## Au4Zn3 (space group No. 229)
r2SCAN meta-GGA results
mean Bader atomic volume of gold: 21.3 Å³
mean Bader atomic volume of zinc: 11.1 Å³

## HfTaN (space group No. 156)
r2SCAN meta-GGA results
⟨ε2^inter⟩ (800–2500 nm): 34